Relaxed structures from a DFT study of a Ga vacancy near the interface of Al2O3 on As-terminated In0.5Ga0.5As(001)

They can include metastable forms and reference structures, such as a clean host or a free molecule. Learned potentials proposed many of the starting structures, and made any amorphous part.

A periodic cell (Al58As56Ga23H4In24O81, charge -1), relaxed in r2SCAN:
246
Lattice="11.849 0 0 0 11.7451 0 -0.5169 -0.4714 31.2563" pbc="T T T"
As 0.532 0.705 0.11
As 7.911 2.093 0.237
As 4.165 4.764 0.235
As 8.091 7.778 0.252
As 10.651 4.916 0.417
H 5.258 5.811 0.375
As 0.672 6.579 0.515
As 3.325 9.048 0.64
As 9.519 9.761 0.577
In 5.741 8.828 1.499
In 11.712 2.783 1.594
Ga 8.505 0.067 1.747
In 11.769 8.884 1.735
In 5.744 3.025 1.8
As 1.669 10.908 1.78
Ga 2.608 5.76 1.889
Ga 9.076 6.088 1.879
As 4.061 1.359 2.913
As 7.476 4.529 3.117
As 10.084 1.375 3.175
As 4.207 7.218 3.202
As 7.246 10.209 3.197
As 1.454 4.112 3.278
As 10.298 7.486 3.448
In 0.1 11.436 4.233
In 5.656 0.061 4.526
Ga 2.963 2.746 4.644
Ga 8.717 2.887 4.578
In 11.755 5.694 4.675
In 5.789 5.765 4.723
Ga 8.743 8.85 4.747
Ga 3.122 8.402 4.985
As 1.465 1.266 6.003
As 10.198 10.336 6.049
As 7.347 1.401 6.063
As 10.081 4.297 6.125
As 7.378 7.301 6.141
As 4.205 10.246 6.13
As 4.207 4.265 6.17
As 1.431 7.184 6.218
Ga 8.771 -0.036 7.513
In -0.111 2.761 7.48
Ga 2.759 -0.103 7.591
In 5.797 2.807 7.63
Ga 2.835 5.712 7.63
Ga 8.728 5.798 7.582
In 5.798 8.756 7.632
In 11.646 8.765 7.575
As 10.113 1.386 9.027
As 1.428 4.253 9.038
As 4.179 7.23 9.047
As 7.421 10.244 9.05
As 4.171 1.332 9.079
As 7.37 4.332 9.075
As 10.086 7.254 9.067
As 1.438 10.162 9.081
In -0.168 -0.092 10.518
Ga 2.808 2.822 10.513
Ga 8.764 2.857 10.486
In 11.662 5.724 10.498
Ga 2.803 8.657 10.517
Ga 8.727 8.744 10.535
In 5.801 -0.101 10.561
In 5.738 5.771 10.553
As 1.411 1.408 11.982
As 7.403 1.44 11.993
As 10.106 4.246 12.025
As 4.152 4.27 12.035
As 1.396 7.189 11.971
As 7.338 7.26 11.992
As 4.217 10.089 11.963
As 10.11 10.2 12.027
Ga 2.82 -0.132 13.282
Ga 8.684 5.738 13.386
Ga 8.783 0.008 13.46
In 5.82 2.865 13.531
Ga 2.696 5.697 13.459
In -0.16 8.671 13.477
In -0.149 2.82 13.583
In 5.774 8.672 13.571
As 4.162 1.27 14.774
As 1.454 10.266 14.794
As 4.028 7.145 14.91
As 9.995 7.163 14.86
As 7.437 10.297 14.877
As 7.34 4.444 15.041
As 10.141 1.369 15.131
As 1.407 4.274 15.126
Ga 8.805 8.803 16.301
Ga 2.87 8.879 16.259
In 5.644 -0.184 16.354
Ga 2.801 2.546 16.393
Ga 8.708 2.95 16.458
In 11.539 5.801 16.479
In -0.074 -0.216 16.583
In 5.529 5.745 16.552
As 0.773 7.994 17.491
As 6.604 7.987 17.507
H 8.429 0.353 17.743
As 4.565 3.554 17.741
As 2.123 0.603 17.767
As 7.32 1.39 17.764
As 10.661 9.487 17.914
As 4.689 9.619 17.857
As 9.988 4.525 18.247
H 1.1 7.71 18.944
Al 3.001 3.948 19.43
O 9.597 -0.245 19.751
O 1.397 4.663 19.754
O 6.87 5.892 19.826
Al -0.178 3.752 19.867
Al 6.91 7.839 19.906
O -0.022 1.964 19.96
Al 8.626 5.705 19.981
Al 1.558 1.061 20.063
Al 7.442 1.749 20.197
O 6.931 9.609 20.199
O 4.5 0.343 20.338
O 8.766 7.482 20.4
Al 10.388 1.053 20.507
O 9.113 2.335 20.534
Al 8.321 10.667 20.52
O 2.736 2.487 20.598
O 3.809 5.157 20.561
Al 5.613 10.814 20.628
O 6.065 2.783 20.725
Al 4.465 1.953 20.789
O 7.113 0.166 20.946
Al 5.462 5.74 20.874
Al 2.121 5.835 21.041
O 5.442 7.509 21.084
O 1.119 -0.115 21.269
O 2.625 7.515 21.403
O 11.132 3.864 21.596
O 8.722 4.957 21.614
O 0.373 6.386 21.596
Al 9.829 8.239 21.665
O -0.32 8.891 21.829
O 9.113 9.865 21.884
Al 9.318 3.322 22.031
Al 4.134 8.309 22.017
O 4.727 10.025 22.024
O 10.485 0.743 22.287
O 6.216 5.123 22.407
Al 1.07 7.857 22.372
Al 0.634 10.405 22.362
O 4.372 2.66 22.512
Al 6.15 3.323 22.476
O 1.977 4.775 22.514
Al 0.17 4.99 22.636
O 7.774 2.552 22.66
Al 2.7 3.227 22.824
Al 7.896 5.89 22.935
O 9.259 7.16 22.993
O 1.924 9.403 23.018
Al 9.713 10.842 23.226
Al 11.397 1.847 23.347
O 1.221 2.435 23.328
Al 4.775 10.967 23.589
O 5.868 0.743 23.74
O 10.087 3.004 23.689
O 4.086 7.705 23.722
O 11.386 10.703 23.814
O 8.449 0.013 24.015
Al 7.452 1.472 24.024
O 3.514 0.501 24.139
O 1.21 7.311 24.073
O 7.063 7.055 24.235
O 6.082 3.142 24.322
O 11.429 5.168 24.323
O 8.282 4.843 24.398
O 6.114 10.008 24.386
Al 4.617 1.922 24.463
O 9.033 9.428 24.539
Al 8.785 7.706 24.634
Al 2.562 8.567 24.56
O 3.205 3.28 24.653
Al 5.368 7.168 24.805
Al 9.937 4.298 24.924
O 3.753 9.954 24.854
O -0.043 1.356 25.004
Al 7.696 10.44 24.978
Al 6.654 4.603 25.137
Al 1.495 2.348 25.248
O 5.09 5.462 25.293
Al 0.782 6.116 25.311
Al -0.157 -0.326 25.403
Al 2.998 -0.327 25.693
O 7.873 1.645 25.814
Al 3.575 4.593 25.854
O 2.422 5.854 25.933
O 9.559 6.93 25.949
O 1.335 10.693 25.914
Al 5.299 9.832 26.012
O 2.434 1.262 26.315
O 4.918 1.93 26.279
O 0.933 3.609 26.288
O 5.306 8.075 26.336
O 2.224 8.395 26.314
O 10.307 0.023 26.496
O 9.828 3.44 26.461
Al 9.5 1.645 26.621
O 7.084 10.241 26.609
Al 6.531 2.289 26.791
O 6.791 4.055 26.777
O 0.264 6.71 26.891
O 4.364 11.056 26.925
Al 10.544 7.526 27.263
O 11.113 9.228 27.26
Al 1.114 9.508 27.331
O 3.474 3.809 27.481
Al 2.102 6.936 27.487
Al 3.469 1.988 27.582
Al 1.072 3.603 28.021
Al 10.62 10.802 28.014
Al 5.162 7.585 28.073
O 3.802 6.473 28.22
Al 9.665 3.682 28.325
O 8.414 8.413 28.323
Al 7.677 9.973 28.27
O 6.874 1.948 28.439
O 9.356 1.908 28.384
Al 6.724 4.819 28.373
O 6.554 6.555 28.444
O 0.482 11.076 28.357
O 1.732 8.407 28.649
O 1.827 2.071 28.674
O 11.324 4.055 28.718
O 1.645 5.255 28.709
Al 4.714 11.148 28.703
O 9.022 11.087 28.701
O 8.434 4.885 28.774
O 10.325 6.71 28.844
O 4.644 9.105 28.829
O 4.432 1.282 28.926
Al 3.582 4.862 29.009
O 6.516 11.091 29.048
Al 8.427 6.831 29.121
Al 7.99 0.768 29.245
O 5.401 4.041 29.22
O 2.955 10.986 29.303
Al 1.516 0.387 29.415
Al -0.122 5.677 29.415
Al 2.993 9.2 29.645
Al 5.654 2.3 29.73
H 9.39 9.498 30.398

A periodic cell (Al58As56Ga23H4In24O81, charge -1), relaxed in r2SCAN:
246
Lattice="11.849 0 0 0 11.7451 0 -0.5169 -0.4714 31.2563" pbc="T T T"
As 4.158 4.691 0.204
As 0.581 6.557 0.207
As 8.357 7.801 0.207
As 7.918 2.014 0.306
As 10.575 4.902 0.262
H 5.182 5.795 0.413
As 9.782 9.8 0.59
As 3.729 9.331 1.128
In 6.234 8.949 1.175
In 11.557 2.666 1.281
Ga 2.382 5.639 1.635
Ga 8.574 0.015 1.751
In 5.665 2.999 1.798
Ga 9.088 5.972 1.847
In -0.012 8.643 1.831
As 3.971 1.308 2.829
As 3.727 7.407 2.799
As 7.391 4.552 3.021
As 1.495 10.443 2.959
As 10.039 1.459 3.106
As 1.282 4.023 3.077
As 7.28 10.226 3.201
As 10.198 7.38 3.444
In 5.67 6.025 4.372
In 5.547 0.033 4.476
Ga 2.877 2.801 4.479
Ga 8.636 2.928 4.539
Ga 2.536 8.871 4.515
In 11.642 11.649 4.518
In 11.72 5.633 4.637
Ga 8.712 8.841 4.719
As 4.124 4.453 5.901
As 1.422 1.403 5.997
As 7.245 1.426 5.973
As 1.382 7.266 6.041
As 7.242 7.353 6.036
As 4.06 10.217 6.004
As 9.995 4.31 6.09
As 10.054 10.312 6.131
In 5.689 2.951 7.434
Ga 2.734 -0.062 7.492
Ga 8.628 0.014 7.509
In 11.664 2.836 7.497
Ga 2.768 5.833 7.473
Ga 8.612 5.831 7.493
In 11.625 8.733 7.53
In 5.66 8.815 7.532
As 4.114 1.44 8.948
As 10.032 1.413 8.987
As 1.392 4.364 8.951
As 7.271 4.367 8.99
As 4.104 7.27 8.982
As 9.983 7.286 8.989
As 1.387 10.211 8.999
As 7.294 10.27 8.993
Ga 2.744 2.889 10.426
Ga 8.678 2.896 10.426
In 11.589 5.78 10.434
In 11.621 -0.071 10.464
In 5.71 -0.01 10.476
In 5.662 5.811 10.493
Ga 2.734 8.707 10.454
Ga 8.643 8.784 10.473
As 1.357 1.456 11.905
As 7.332 1.478 11.944
As 1.331 7.234 11.916
As 7.273 7.288 11.938
As 4.153 10.152 11.889
As 4.093 4.301 11.984
As 10.043 4.281 11.955
As 10.043 10.223 11.971
Ga 2.761 -0.084 13.232
Ga 8.629 5.764 13.34
Ga 8.719 0.034 13.411
Ga 2.635 5.73 13.409
In 11.623 8.699 13.44
In -0.205 2.857 13.523
In 5.759 2.898 13.5
In 5.712 8.726 13.502
As 4.113 1.293 14.748
As 1.402 10.298 14.739
As 3.983 7.183 14.846
As 9.944 7.173 14.828
As 7.382 10.32 14.838
As 7.301 4.465 15.01
As 10.094 1.393 15.078
As 1.357 4.295 15.082
Ga 2.832 8.914 16.207
In 5.596 -0.168 16.339
Ga 8.742 8.81 16.264
Ga 2.76 2.568 16.381
Ga 8.668 2.958 16.439
In -0.12 -0.195 16.539
In 5.483 5.786 16.501
In 11.493 5.812 16.459
As 0.731 8.02 17.441
As 6.567 7.996 17.514
H 8.406 0.351 17.724
As 2.077 0.601 17.739
As 4.531 3.607 17.696
As 7.299 1.391 17.767
As 4.642 9.625 17.829
As 10.61 9.505 17.859
As 10.004 4.517 18.274
H 1.059 7.743 18.896
Al 3.024 3.951 19.45
O 9.613 -0.237 19.759
O 1.423 4.666 19.819
Al -0.149 3.754 19.912
O 6.888 5.892 19.858
Al 6.917 7.829 19.926
O 0.005 1.962 19.997
Al 8.646 5.701 20.016
Al 1.577 1.037 20.067
Al 7.463 1.734 20.211
O 6.946 9.601 20.219
O 4.532 0.301 20.377
O 8.791 7.48 20.415
Al 10.41 1.051 20.527
O 2.781 2.444 20.519
Al 8.353 10.653 20.53
O 9.132 2.332 20.557
O 3.836 5.138 20.603
Al 5.657 10.801 20.712
Al 4.472 1.913 20.826
O 6.073 2.75 20.751
Al 5.484 5.731 20.914
O 7.154 0.154 20.981
Al 2.154 5.811 21.117
O 5.459 7.498 21.131
O 1.162 -0.131 21.305
O 2.649 7.484 21.497
O 11.167 3.864 21.645
O 8.743 4.954 21.655
O 0.412 6.36 21.709
Al 9.868 8.227 21.681
O -0.279 8.87 21.874
O 9.152 9.856 21.893
Al 9.351 3.316 22.053
Al 4.157 8.277 22.102
O 4.767 9.993 22.089
O 10.523 0.731 22.302
O 6.234 5.098 22.443
Al 0.676 10.39 22.411
O 4.378 2.627 22.537
Al 6.162 3.299 22.502
Al 1.091 7.835 22.48
O 2.031 4.755 22.596
O 7.803 2.565 22.69
Al 0.219 4.952 22.728
Al 2.756 3.229 22.968
Al 7.908 5.882 22.981
O 9.295 7.15 23.009
O 1.961 9.38 23.084
Al 9.743 10.835 23.243
Al 11.443 1.806 23.382
O 1.265 2.429 23.402
O 10.132 2.983 23.713
Al 4.814 10.919 23.653
O 5.923 0.701 23.765
O 4.109 7.666 23.806
O 11.4 10.687 23.855
O 8.49 0.024 24.024
Al 7.497 1.479 24.051
O 3.564 0.434 24.215
O 7.103 7.083 24.239
O 1.174 7.35 24.225
O 6.111 3.086 24.358
O -0.376 5.154 24.422
Al 4.676 1.837 24.537
O 8.303 4.843 24.464
O 6.149 9.973 24.453
Al 8.817 7.745 24.619
O 9.05 9.466 24.557
O 3.29 3.211 24.739
Al 2.559 8.567 24.671
Al 9.97 4.276 24.93
Al 5.426 7.155 24.864
O 3.808 9.896 24.926
O 0.001 1.278 25.023
Al 7.719 10.482 25.012
Al 6.695 4.508 25.217
Al 1.528 2.257 25.327
O 5.172 5.435 25.36
Al 0.766 6.135 25.472
Al -0.127 11.341 25.492
O 7.998 1.641 25.835
Al 3.003 11.316 25.763
Al 3.641 4.555 25.907
O 1.368 10.516 25.851
O 2.448 5.781 25.956
O 9.649 7.093 25.96
Al 5.343 9.819 26.098
O 5.034 1.738 26.332
O 2.476 1.163 26.377
O 1.001 3.488 26.397
O 5.403 8.058 26.416
O 9.893 3.478 26.475
O 2.3 8.304 26.453
O 10.486 0.094 26.703
Al 9.63 1.675 26.661
O 7.106 10.361 26.652
O 6.818 3.918 26.847
Al 6.637 2.128 26.87
O 4.275 10.881 27.084
O 0.365 6.579 27.175
Al 10.112 7.907 27.431
Al 1.165 9.402 27.439
O 3.652 3.684 27.472
O 11.144 9.333 27.493
Al 3.568 1.868 27.617
Al 2.248 6.821 27.564
Al 1.145 3.513 28.124
Al 5.201 7.51 28.125
O 3.939 6.302 28.194
O 8.481 8.436 28.207
Al 9.771 3.795 28.317
Al 7.698 10.052 28.314
O 0.848 11.006 28.284
O 9.523 2.041 28.422
Al 6.756 4.734 28.418
Al 10.853 11.025 28.37
O 7.034 1.673 28.485
O 6.608 6.497 28.5
O -0.434 4.171 28.678
O 1.839 5.129 28.715
O 9.03 11.156 28.737
O 1.982 2.019 28.764
O 8.461 4.884 28.755
O 10.227 6.766 28.793
O 1.759 8.236 28.815
Al -0.013 5.913 28.916
Al 4.669 10.92 28.867
O 4.496 1.112 28.967
Al 3.674 4.701 29.002
O 4.514 8.859 28.989
Al 8.406 6.795 29.101
O 6.365 10.657 29.22
O 5.528 3.843 29.279
Al 8.451 0.974 29.406
Al 1.632 0.318 29.497
Al 5.783 2.067 29.722
O 3.031 10.816 29.714
Al 2.973 8.984 29.885
H 9.578 9.526 30.394
As -0.337 0.167 30.88

A periodic cell (Al58As56Ga23H4In24O81, charge -1), relaxed in r2SCAN:
246
Lattice="11.849 0 0 0 11.7451 0 -0.5169 -0.4714 31.2563" pbc="T T T"
As 7.883 2.031 0.243
As 4.148 4.663 0.212
As 8.096 7.753 0.223
As 2.383 1.071 0.389
As 10.735 4.71 0.42
H 5.233 5.717 0.391
As 0.635 6.502 0.516
As 9.601 9.664 0.661
As 3.023 10.314 0.656
In 0.162 2.518 1.592
In 5.374 9.244 1.578
Ga 8.502 -0.017 1.742
In 5.654 2.878 1.829
Ga 9.018 5.92 1.79
Ga 2.58 5.686 1.858
In 11.692 8.636 2.023
As 4.033 7.351 3.045
As 4.046 1.279 3.133
As 10.108 1.341 3.101
As 7.393 4.45 3.057
As 7.203 10.232 3.24
As 1.444 10.296 3.214
As 1.451 4.095 3.325
As 10.082 7.249 3.513
Ga 8.718 2.884 4.54
In 5.699 5.87 4.527
Ga 2.662 8.75 4.645
In 5.671 0.042 4.727
Ga 2.958 2.779 4.733
In 11.611 11.573 4.698
In 11.726 5.651 4.762
Ga 8.623 8.766 4.761
As 1.427 1.345 6.13
As 7.391 1.428 6.121
As 4.207 4.373 6.141
As 7.243 7.264 6.149
As 4.109 10.18 6.134
As 10.031 4.254 6.165
As 1.434 7.216 6.171
As 9.999 10.204 6.223
Ga 8.677 -0.049 7.639
In 11.683 2.796 7.603
In 5.776 2.871 7.601
Ga 2.799 5.772 7.614
Ga 8.654 5.78 7.581
In 5.685 8.747 7.641
In 11.648 8.689 7.61
Ga 2.756 11.625 7.607
As 4.152 1.37 9.063
As 10.074 1.366 9.101
As 1.412 4.309 9.068
As 7.333 4.334 9.115
As 4.125 7.226 9.102
As 10.022 7.234 9.081
As 1.403 10.159 9.099
As 7.316 10.214 9.098
Ga 2.781 2.839 10.517
Ga 8.723 2.853 10.53
In 11.616 5.736 10.534
In 5.737 -0.077 10.587
In 11.662 -0.111 10.561
In 5.697 5.771 10.587
Ga 2.754 8.663 10.552
Ga 8.678 8.738 10.555
As 1.394 1.413 11.995
As 7.362 1.436 12.026
As 1.352 7.198 12.01
As 7.301 7.257 12.023
As 4.172 10.098 11.993
As 10.075 4.243 12.059
As 4.119 4.269 12.066
As 10.072 10.187 12.051
Ga 2.787 -0.125 13.313
Ga 8.654 5.74 13.413
Ga 8.755 0.004 13.48
Ga 2.664 5.7 13.484
In -0.197 8.677 13.517
In -0.164 2.817 13.599
In 5.789 2.868 13.56
In 5.741 8.679 13.592
As 4.137 1.27 14.801
As 1.427 10.271 14.829
As 4.002 7.144 14.938
As 9.966 7.161 14.891
As 7.413 10.294 14.898
As 10.129 1.361 15.145
As 1.387 4.271 15.15
As 7.318 4.441 15.065
Ga 8.781 8.803 16.326
Ga 2.846 8.879 16.29
In 5.625 -0.184 16.375
Ga 2.782 2.546 16.417
Ga 8.699 2.944 16.465
In 11.523 5.8 16.495
In -0.092 -0.213 16.62
In 5.514 5.742 16.575
As 0.753 7.99 17.518
As 6.584 7.986 17.523
H 8.424 0.337 17.731
As 2.119 0.604 17.794
As 7.321 1.379 17.767
As 4.563 3.531 17.762
As 10.642 9.484 17.942
As 4.678 9.62 17.883
As 9.989 4.508 18.251
H 1.076 7.702 18.971
Al 3.005 3.952 19.444
O 9.593 -0.242 19.745
O 1.403 4.662 19.754
O 6.88 5.889 19.826
Al -0.169 3.74 19.864
Al 6.92 7.835 19.915
O -0.001 1.952 19.979
Al 8.635 5.701 19.981
Al 1.579 1.051 20.096
Al 7.466 1.741 20.194
O 6.941 9.604 20.203
O 4.506 0.355 20.321
O 8.777 7.476 20.403
Al 10.401 1.043 20.505
O 9.137 2.328 20.526
Al 8.325 10.665 20.527
O 3.817 5.16 20.568
Al 5.609 10.809 20.603
O 2.744 2.502 20.664
O 6.101 2.797 20.708
Al 4.502 1.967 20.765
O 7.112 0.162 20.941
Al 5.476 5.738 20.879
Al 2.125 5.841 21.045
O 5.454 7.505 21.09
O 1.162 -0.135 21.293
O 2.633 7.515 21.42
O 11.138 3.868 21.585
O 8.735 4.949 21.61
O 0.382 6.392 21.599
Al 9.853 8.238 21.662
O -0.3 8.889 21.865
O 9.14 9.866 21.878
Al 9.337 3.316 22.022
Al 4.147 8.303 22.024
O 4.723 10.024 22.004
O 10.512 0.722 22.28
O 6.239 5.124 22.408
Al 1.083 7.84 22.417
Al 0.671 10.394 22.39
O 4.419 2.649 22.499
Al 6.184 3.324 22.465
O 1.977 4.756 22.498
O 7.797 2.536 22.644
Al 0.176 4.988 22.625
Al 2.713 3.192 22.731
Al 7.924 5.892 22.932
O 9.297 7.149 22.985
O 1.932 9.375 23.068
Al 9.756 10.837 23.224
Al 11.416 1.824 23.349
O 1.244 2.404 23.297
Al 4.794 10.96 23.57
O 5.892 0.727 23.749
O 10.103 2.979 23.675
O 4.118 7.689 23.725
O 11.433 10.734 23.837
O 8.48 0.013 23.999
Al 7.471 1.467 24.02
O 3.536 0.492 24.105
O 1.252 7.251 24.104
O 7.106 7.061 24.224
O 6.125 3.131 24.311
O 11.433 5.153 24.305
O 6.151 9.979 24.333
Al 4.635 1.925 24.433
O 8.315 4.837 24.389
O 9.084 9.429 24.51
O 3.229 3.294 24.602
Al 8.831 7.706 24.623
Al 2.59 8.525 24.593
Al 5.411 7.156 24.793
O 3.772 9.939 24.842
Al 9.961 4.272 24.908
Al 7.73 10.427 24.935
O -0.019 1.394 25.03
Al 6.698 4.586 25.133
Al 1.537 2.39 25.193
O 5.145 5.452 25.275
Al 0.845 5.999 25.329
Al -0.118 -0.296 25.425
Al 3.041 -0.319 25.675
O 7.884 1.632 25.816
Al 3.624 4.597 25.812
O 2.521 5.902 25.938
O 9.592 6.945 25.949
Al 5.353 9.812 25.953
O 1.364 10.753 26.004
O 0.991 3.734 26.179
O 2.475 1.299 26.25
O 4.933 1.984 26.257
O 5.331 8.065 26.324
O 9.857 3.421 26.45
O 2.25 8.435 26.359
O 10.308 0.011 26.479
Al 9.509 1.636 26.618
O 7.14 10.199 26.565
Al 6.548 2.294 26.788
O 6.838 4.054 26.777
O 4.514 11.122 26.799
O 0.315 6.668 26.883
Al 10.616 7.514 27.237
O 11.173 9.221 27.262
Al 1.173 9.559 27.405
Al 3.49 2.022 27.528
O 3.496 3.838 27.45
Al 2.138 6.951 27.49
Al 1.099 3.667 27.934
Al 10.583 10.77 27.981
Al 5.194 7.588 28.067
Al 7.688 9.967 28.243
Al 9.685 3.676 28.321
O 3.83 6.492 28.264
O 8.434 8.426 28.341
O 9.35 1.905 28.38
O 6.856 1.957 28.446
Al 6.757 4.823 28.374
O 6.582 6.556 28.43
O 1.807 2.121 28.538
O 0.36 11.124 28.486
Al 4.739 11.163 28.574
O 11.353 4.078 28.653
O 1.674 5.273 28.696
O 1.741 8.369 28.704
O 9.022 11.082 28.718
O 8.467 4.885 28.778
O 10.366 6.724 28.827
O 4.659 9.115 28.817
O 2.885 10.941 28.805
O 4.409 1.273 28.892
Al 3.616 4.857 28.995
O 6.522 11.104 28.98
Al 8.472 6.844 29.13
Al 7.958 0.755 29.229
O 5.414 4.047 29.207
Al 1.587 0.43 29.266
Al -0.093 5.687 29.384
Al 2.991 9.296 29.581
Al 5.621 2.297 29.73
H 9.569 9.45 30.512

A periodic cell (Al58As56Ga23H4In24O81, charge -1), relaxed in r2SCAN:
246
Lattice="11.849 0 0 0 11.7451 0 -0.5169 -0.4714 31.2563" pbc="T T T"
As 4.195 4.695 0.194
As 0.642 6.479 0.241
As 7.911 2.006 0.309
As 10.57 4.899 0.255
As 8.014 7.775 0.286
H 5.269 5.749 0.404
As 9.579 9.669 0.605
As 3.139 9.046 0.867
In 11.567 2.667 1.24
Ga 2.537 5.652 1.741
In 5.664 8.707 1.658
Ga 8.493 11.676 1.692
In 5.698 2.966 1.811
Ga 9.01 5.945 1.809
In 11.707 8.494 1.752
As 1.741 10.02 2.736
As 4.05 1.242 2.853
As 10.083 1.329 3.011
As 1.352 3.954 3.065
As 7.477 4.399 3.098
As 4.21 6.973 3.148
As 7.223 10.165 3.206
As 10.175 7.263 3.458
In -0.045 11.652 4.388
In 5.611 0.002 4.548
Ga 2.948 2.722 4.481
Ga 8.745 2.784 4.547
Ga 2.852 8.555 4.473
In -0.075 5.541 4.616
In 5.828 5.657 4.702
Ga 8.705 8.753 4.696
As 1.535 1.272 5.989
As 7.358 1.324 6.022
As 1.483 7.135 6.018
As 4.14 10.1 6.005
As 10.206 10.201 6.005
As 4.188 4.173 6.093
As 10.084 4.201 6.093
As 7.361 7.232 6.124
Ga 8.777 -0.112 7.471
In -0.113 2.711 7.485
Ga 2.833 5.694 7.501
Ga 8.731 5.725 7.543
In 11.714 8.613 7.485
Ga 2.807 11.522 7.516
In 5.788 2.737 7.578
In 5.736 8.701 7.552
As 4.172 1.251 9.021
As 10.115 1.303 8.992
As 1.456 4.228 8.967
As 7.36 4.265 9.025
As 4.165 7.16 8.992
As 10.101 7.186 9.008
As 1.437 10.084 9.008
As 7.407 10.161 8.97
Ga 8.757 2.792 10.444
Ga 2.814 2.768 10.451
In 5.731 5.714 10.508
In 11.674 5.662 10.457
Ga 2.8 8.596 10.469
Ga 8.73 8.683 10.472
In -0.153 11.571 10.477
In 5.815 11.581 10.509
As 1.413 1.359 11.927
As 1.397 7.135 11.934
As 7.338 7.208 11.94
As 4.218 10.037 11.913
As 7.399 1.384 11.955
As 4.152 4.209 11.991
As 10.106 4.187 11.975
As 10.102 10.138 11.979
Ga 2.83 -0.172 13.242
Ga 8.687 5.687 13.344
Ga 8.784 -0.043 13.425
Ga 2.698 5.64 13.427
In -0.165 8.618 13.441
In -0.147 2.77 13.546
In 5.819 2.814 13.506
In 5.779 8.628 13.528
As 1.445 10.232 14.742
As 4.158 1.232 14.757
As 9.989 7.115 14.826
As 7.432 10.258 14.846
As 4.032 7.104 14.863
As 7.34 4.407 15.009
As 10.134 1.33 15.101
As 1.399 4.227 15.098
Ga 2.874 8.851 16.201
In 5.646 -0.219 16.341
Ga 8.794 8.757 16.271
Ga 2.798 2.506 16.392
Ga 8.703 2.918 16.446
In 5.534 5.728 16.526
In 11.534 5.766 16.462
In -0.074 11.492 16.552
As 0.772 7.969 17.449
As 6.601 7.967 17.507
As 4.545 3.57 17.724
H 8.424 0.337 17.756
As 2.107 0.557 17.758
As 7.314 1.373 17.773
As 4.663 9.584 17.816
As 10.651 9.455 17.872
As 9.995 4.535 18.274
H 1.103 7.69 18.903
Al 3.017 3.993 19.443
O 9.633 -0.204 19.752
O 1.416 4.71 19.803
Al -0.153 3.796 19.909
O 6.882 5.934 19.861
Al 6.917 7.877 19.923
O 0.002 2.006 19.975
Al 8.64 5.747 20.013
Al 1.568 1.074 20.059
Al 7.459 1.779 20.214
O 6.946 9.654 20.197
O 4.551 0.354 20.356
O 8.782 7.526 20.417
Al 10.409 1.099 20.519
O 9.127 2.378 20.548
O 2.767 2.483 20.506
Al 8.358 10.7 20.516
O 3.827 5.192 20.583
O 6.075 2.802 20.74
Al 5.668 10.856 20.717
Al 4.47 1.969 20.798
Al 5.472 5.787 20.907
O 7.166 0.199 20.989
Al 2.142 5.865 21.1
O 5.453 7.554 21.122
O 1.14 -0.081 21.299
O 2.642 7.536 21.486
O 11.164 3.906 21.642
O 8.74 5.007 21.653
O 0.398 6.414 21.684
Al 9.853 8.278 21.686
O -0.297 8.922 21.872
O 9.138 9.907 21.89
Al 9.339 3.365 22.048
Al 4.15 8.335 22.093
O 4.761 10.052 22.08
O 10.506 0.8 22.297
O 6.223 5.157 22.433
Al 0.653 10.445 22.408
O 4.367 2.691 22.511
Al 6.15 3.356 22.489
Al 1.079 7.889 22.461
O 2.015 4.81 22.578
O 7.791 2.619 22.68
Al 0.204 5.015 22.718
Al 2.744 3.285 22.95
Al 7.892 5.942 22.974
O 9.273 7.207 23.015
O 1.945 9.436 23.064
Al 9.721 10.893 23.239
Al 11.425 1.877 23.375
O 1.254 2.482 23.39
Al 4.796 10.988 23.643
O 10.113 3.05 23.711
O 5.907 0.769 23.758
O 4.096 7.733 23.8
O 11.38 10.758 23.846
O 8.474 0.088 24.023
Al 7.481 1.543 24.05
O 3.549 0.512 24.197
O 7.077 7.146 24.245
O 1.158 7.4 24.201
O 6.092 3.161 24.341
O -0.402 5.228 24.407
O 6.131 10.04 24.442
Al 4.663 1.913 24.527
O 8.281 4.908 24.452
O 9.033 9.522 24.544
Al 8.789 7.802 24.627
Al 2.545 8.63 24.644
O 3.275 3.29 24.719
Al 9.947 4.348 24.922
Al 5.402 7.234 24.881
O 3.785 9.97 24.905
O -0.025 1.366 25.024
Al 7.705 10.541 25.002
Al 6.669 4.586 25.201
Al 1.511 2.337 25.31
O 5.145 5.511 25.353
Al -0.16 -0.317 25.479
Al 0.744 6.201 25.467
Al 2.983 -0.348 25.74
O 7.966 1.719 25.83
O 1.342 10.608 25.815
Al 3.613 4.64 25.888
O 2.428 5.873 25.958
O 9.591 7.149 25.986
Al 5.325 9.897 26.084
O 5.017 1.836 26.32
O 2.461 1.248 26.361
O 0.987 3.593 26.355
O 5.354 8.143 26.435
O 2.252 8.388 26.413
O 9.86 3.558 26.47
Al 9.599 1.757 26.647
O 7.096 10.409 26.637
O 10.421 0.16 26.663
O 6.802 4.01 26.835
Al 6.617 2.22 26.874
O 4.27 10.983 27.045
O 0.323 6.652 27.171
O 11.079 9.4 27.448
Al 1.098 9.492 27.372
O 3.63 3.786 27.459
Al 10.064 7.958 27.457
Al 3.552 1.971 27.596
Al 2.208 6.932 27.556
Al 1.113 3.622 28.085
O 3.885 6.416 28.219
Al 5.138 7.635 28.169
O 0.762 11.111 28.209
Al 9.733 3.875 28.319
O 8.443 8.499 28.254
Al 7.662 10.118 28.308
Al 10.787 11.079 28.324
O 9.516 2.112 28.412
Al 6.724 4.845 28.395
O 7.034 1.778 28.491
O 6.553 6.601 28.503
O -0.467 4.258 28.647
O 1.938 2.133 28.721
O 1.807 5.215 28.712
O 8.992 11.219 28.725
O 8.427 4.977 28.76
O 1.681 8.376 28.753
Al 4.639 11.052 28.828
O 4.499 1.238 28.936
Al -0.041 5.988 28.929
O 10.201 6.854 28.854
Al 3.642 4.796 28.993
O 4.408 8.986 29.02
Al 8.351 6.874 29.174
O 6.322 10.745 29.176
O 5.515 3.941 29.264
Al 1.539 0.455 29.407
Al 8.447 1.044 29.398
O 2.961 11.037 29.576
Al 5.774 2.174 29.719
Al 2.816 9.258 29.813
H 9.399 9.427 30.416
As -0.375 0.191 30.838
